DFT results

When tetragonal AsNaOSr$_2$ in P4/mmm, No. 123 is calculated with LDA, the average electron effective mass is 0.17 m_e. We ran r²SCAN on In3AlNP3 in Cm (+1.8% shear strain between [001] and [010]) (remark: without LO-TO splitting) and found that its top zone-centre optical mode is 491 cm⁻¹. We ran optB88-vdW on CaGa2Se4 in I422 and found that its calculated direct gap E$_g$,dir is 1.619 eV. When CoAsS in Pmn21 (+2.4% shear strain between [010] and [001]) is calculated with r²SCAN (remark: doubtful: the gap is so narrow that the bands may be crossed or inverted), the calculated band gap E$_g$ is 0.07 eV. Experiment gives unstrained CoAsS (cobaltite, Pca21) a band gap of 0.6 eV (298 K). We ran r²SCAN on trigonal niobium subcarbide (Nb$_2$C) in P-31m, No. 162 (fixed W$_2$C cell) and found that its ab-plane electron-phonon resistivity at 300 K is 30.56 μΩ-cm, its phonon contribution to the c-axis resistivity at 300 K is 22.30 μΩ-cm, its electron-phonon interaction constant lambda is 0.298 and its electron MFP at 300 K is 7.360 nm. When unstrained Nb2C (hcp, P63/mmc) is measured, the resistivity is 65 μΩ cm (298 K). We ran GGA-PBEsol on orthorhombic Ag$_2$HgS$_2$SnTe$_2$ in Fmm2, No. 42 and found that its θ$_D$ from elastic constants is 153.2 K. When RbCrSe2 in R3m is calculated with MACE-MPA-0 (machine-learned potential), the V/N is 25.3 A^3/atom. We ran PET-OMat-S (machine-learned potential) on tetragonal CaGaGeRh$_2$ in I4mm, No. 107 and found that its elastic stiffness c44 is 40.83 GPa, its Poisson's ratio from the Hill-averaged bulk and shear moduli is 0.298, its longitudinal sound velocity v$_l$ (polycrystalline) is 4.681 km s⁻¹, its polycrystalline shear wave velocity is 2.510 km s⁻¹ and its θ$_D$ from elastic constants is 315.5 K. When rhombohedral CsInO$_2$ in R-3m, No. 166 is calculated with HSE, the calculated band gap E$_g$ is 3.62 eV. When trigonal Al$_3$Cu$_2$ in P-3m1, No. 164 (ε = +2% along [11-20], all other strain components zero) is calculated with PET-MAD-S 1.6 (machine-learned potential) (remark: without LO-TO splitting), the top zone-centre optical mode is 355 cm⁻¹. When tetragonal C$_2$SiTi in P-4m2, No. 115 is calculated with PBEsol on HSE06 bands with spin–orbit coupling, the longitudinal hole mobility μ$_h$ (along the stress, T = 300 K) is 119.7 cm²/(V s) and the average hole mobility perpendicular to the stress at 300 K is 233.0 cm²/(V s). We ran SevenNet-0 (machine-learned potential) on chalcopyrite zinc germanium diarsenide in I-42d, No. 122 (uniaxial strain ε = -2% along [100]) and found that its softest optical mode frequency at q = 0 (negative if unstable) is 65.15 cm⁻¹. When monoclinic ordered Ba$_{0.5}$Ca$_{0.5}$Ag$_2$S$_2$ in C2/m, No. 12 is calculated with SOGGA (remark: doubtful: it includes the strain energy of another functional's geometry), the E$_{form}$ is -0.84 eV per atom. We ran HSE on CsRbK2I4 in P2/m and found that its E$_{form}$ is -1.71 eV per atom. We ran LAK on trigonal AlIn$_5$N$_3$P$_3$ in P3m1, No. 156 and found that its average DOS within approximately ±0.4 eV of the Fermi level is 0.046 states/eV per atom. We ran CAM-B3LYP on Rb2CdZnF6 in Fm-3m and found that its longitudinal sound velocity v$_l$ (polycrystalline) is 4.818 km s⁻¹, its polycrystalline shear wave velocity is 2.534 km s⁻¹ and its θ$_D$ from elastic constants is 337.9 K. We ran PET-OMat-S (machine-learned potential) on trigonal CoNi$_4$Pd in P3m1, No. 156 (uniaxial strain ε = -1.2% along [11-20]) and found that its E$_{strain}$ is 1.379 meV per atom and its applied uniaxial stress (σ > 0 for tension) is -3.189 GPa. We ran GGA-PBEsol on tetragonal LiPt$_2$Y in I4/mmm, No. 139 and found that its θ$_D$ from elastic constants is 214.4 K. When rhombohedral HIOZr in R-3m, No. 166 (P = 8 GPa) is calculated with HSE06+D3(BJ), the softest optical mode frequency at q = 0 (negative if unstable) is 75.70 cm⁻¹. We ran PET-OMat-S (machine-learned potential) on tetragonal NPSc$_2$ in P4/mmm, No. 123 (P = 3 GPa) and found that its V/N is 15.0 A^3/atom. When InGa5As6 in P3m1 is calculated with MACE-MPA-0+D3(BJ) (machine-learned potential), the V/N is 23.8 A^3/atom. When trigonal BGa$_3$N$_2$P$_2$ in P3m1, No. 156 is calculated with r2SCAN+D3(BJ), the average DOS within approximately ±0.2 eV of the Fermi level is 0.046 states/eV per atom. When cubic nickel digermanide (NiGe$_2$) in Fm-3m, No. 225 is calculated with SevenNet-0 (machine-learned potential), the bulk modulus B$_0$ is 100 GPa. When monoclinic InLa$_2$NaTe$_4$ in P2/m, No. 10 is calculated with GW (G0W0 from PBE), the calculated direct gap E$_g$,dir is 1.321 eV.